Calculated properties

According to LAK on r²SCAN geometries, an O atom (bonded to 2 Ga and 2 Zn; 3.80 Å from the defect) at an O vacancy (charge 0; the missing O was bonded to 1 In, 2 Ga and 1 Zn; nearest metals Ga at 1.5 Å, Ga at 1.7 Å, Zn at 2.2 Å, In at 2.4 Å and Ga at 3.5 Å) in amorphous InGaZnO4 (remark: such values missed their lab check; a learned potential made the glass) has a quadrupole coupling C_Q of ¹⁷O of -3.08 MHz.